NaCl-type cuprous bromide by LDA => polycrystalline longitudinal sound velocity 3.920 km s⁻¹, aggregate shear-wave velocity V<sub>S</sub> 1.668 km s⁻¹, Debye temperature derived from elastic moduli 216.6 K [lab value: CuBr (F-43m): longitudinal speed of sound 3.33 km/s (single crystal, low temperature, resonant Brillouin scattering), Debye temperature 207 K (300 K)]
TiCo<sub>4</sub>Al (#216) by MACE-MPA-0 (machine-learned potential) => polycrystalline longitudinal sound velocity 6.394 km s⁻¹, aggregate shear-wave velocity V<sub>S</sub> 3.189 km s⁻¹, Debye temperature derived from elastic moduli 463.4 K
SrCaSn2O6 (Fm-3m) by PBEsol => polycrystalline longitudinal sound velocity 6.951 km s⁻¹, aggregate shear-wave velocity V<sub>S</sub> 3.954 km s⁻¹, Debye temperature derived from elastic moduli 553.3 K
LiCaZn2 (F-43m) by MACE-MPA-0 (machine-learned potential) => polycrystalline longitudinal sound velocity 3.508 km s⁻¹, aggregate shear-wave velocity V<sub>S</sub> 1.373 km s⁻¹, Debye temperature derived from elastic moduli 174.0 K
LiMg<sub>2</sub>Zn (#225), constrained to the LiMg<sub>2</sub>Hg lattice by MACE-MPA-0 (machine-learned potential) => polycrystalline longitudinal sound velocity 4.117 km s⁻¹, aggregate shear-wave velocity V<sub>S</sub> 2.439 km s⁻¹, Debye temperature derived from elastic moduli 299.1 K
LiPb<sub>2</sub>ReO<sub>6</sub> (#225) by MACE-MPA-0 (machine-learned potential) => polycrystalline longitudinal sound velocity 3.528 km s⁻¹, aggregate shear-wave velocity V<sub>S</sub> 1.673 km s⁻¹, Debye temperature derived from elastic moduli 239.0 K
cubic ruthenium ditelluride by PBE => polycrystalline longitudinal sound velocity 4.963 km s⁻¹, aggregate shear-wave velocity V<sub>S</sub> 2.961 km s⁻¹, Debye temperature derived from elastic moduli 345.6 K
Ga4Al2P5As (Pmm2) by PBEsol => polycrystalline longitudinal sound velocity 6.261 km s⁻¹, aggregate shear-wave velocity V<sub>S</sub> 3.595 km s⁻¹, Debye temperature derived from elastic moduli 433.5 K
Al<sub>4</sub>PN<sub>3</sub> (#8) by optB88-vdW => polycrystalline longitudinal sound velocity 9.311 km s⁻¹, aggregate shear-wave velocity V<sub>S</sub> 5.313 km s⁻¹, Debye temperature derived from elastic moduli 746.9 K
metacinnabar (mercuric sulfide) by LDA => polycrystalline longitudinal sound velocity 3.297 km s⁻¹, aggregate shear-wave velocity V<sub>S</sub> 1.335 km s⁻¹, Debye temperature derived from elastic moduli 153.6 K [lab value: HgS (cinnabar, P3121): longitudinal speed of sound 2.4 km/s, transverse speed of sound 1.27 km/s; HgS (phase not stated): Debye temperature 152 K (calorimetric, extrapolated to 0 K)]
carbon (#227) by rev-vdW-DF2 => polycrystalline longitudinal sound velocity 17.91 km s⁻¹, aggregate shear-wave velocity V<sub>S</sub> 12.15 km s⁻¹, Debye temperature derived from elastic moduli 2209 K [lab value: longitudinal speed of sound 18.1 km/s (diamond, 298 K), transverse speed of sound 12300 m/s (diamond), Debye temperature 1860 K (diamond, 3-layer polytype, calorimetric, fitted where Cm = half of 3R)]
Mo<sub>3</sub>Ni (#221) by MACE-MPA-0 (machine-learned potential) => polycrystalline longitudinal sound velocity 5.788 km s⁻¹, aggregate shear-wave velocity V<sub>S</sub> 2.444 km s⁻¹, Debye temperature derived from elastic moduli 337.9 K